Compound; Space group; Theory; Remark; Theoretical bandgap [eV]
CsNbB2O6; Pmn21; DD-r²SCANH with spin-orbit coupling; -; 6.42
BeHI; P212121; G0W0 with spin-orbit coupling; -; 5.62
PbGe2S3; Ama2; vdW-DF3-opt2; -; 0.50
cubic Pb2MgWO6; -; DFT-HSE06; -; 3.52
BeTiO3; Cmcm; DFT-HSE06; -; 3.86
BaMgH2F2; Cmc21; DD-r²SCANH with spin-orbit coupling; -; 5.26
BaGaHfN3; Cmcm; DFT-r2SCAN; -; 1.65
BaHF; F-43m; DFT-r2SCAN; -; 4.07
HoNb21O54; P2; DFT-HSE06; 4f levels left out; 3.34
CaWO4; P2/c; DFT-HSE06; -; 4.90
CaPt2Zn2; I4/mmm; DFT-r2SCAN; -; 0.00
ZrB2O4F2; Fmm2; DFT-HSE06; -; 6.06
ordered SrHf0.5Zr0.5O3; P21/c; GW (G₀W₀@r²SCAN); -; 6.21
NaSnSbTe3; P3m1; DFT-HSE06; -; 0.75
InSnF3; P4mm; r²SCANh; -; 3.92
CsNaTiO3; Cmcm; GW (G₀W₀@r²SCAN); -; 5.99